Computed values

compound, symmetry, system, method, result
KSrHfBiO6, F-43m, -, SevenNet-0 (machine-learned potential), formation energy -2.27 eV atom⁻¹
Ag3CuCo2Sn2, Amm2, +3% strain applied along the [100] axis, GGA-PBEsol, electronic density of states near the Fermi level (within about 0.2 eV) 0.756 states/eV per atom; spin polarization around the Fermi energy -47.92 %; largest single-site spin moment (m_max) 1.280 μ_B; E_strain 5.336 meV per atom; uniaxial stress (tension positive) 3.677 GPa
YSc2N3, Immm, -0.5% uniaxial strain along [100], GGA-PBEsol, average volume per atom 12.2 Å³/atom
TiNb, Cmmm, -, GGA-PBE, ρ_calc 6.644 g/cm3; avg. NN distance rNN 2.836 angstrom; unit-cell edge length a 3.271 angstrom; cell length b 4.633 angstrom; cell parameter along the c axis 4.643 angstrom; shortest interatomic distance involving Nb 2.836 angstrom